Calculations on the initial uptake of bis(ethylcyclopentadienyl)ruthenium after the inhibitor pyridine (100 Pa; a full layer wherever it stays) on bare Mo(110) versus methylated amorphous SiO2 (a model of SiOCH), with 2.8 Si-CH3 and 1.4 OH per nm² (precursor at 10 Pa) with transition-state theory on r2SCAN+rVV10 (no better than guessing on published processes) (remark: this method missed its lab check on sticking probabilities; first steps on ideal surfaces, not a film's selectivity; one patch of a glass that a learned potential made; the limits are for a further step that takes 1 s or no time; the slab may have a lower form; this approach missed its lab check on selectivity; uptake on Mo(110) may be too high; uptake on SiOCH may be too high) yield a lower limit of log10 of the uptake rate on Mo(110) over that on SiOCH (150 °C) of 1.5 and a upper limit of log10 of the uptake rate on Mo(110) over that on SiOCH (150 °C) of 5.5.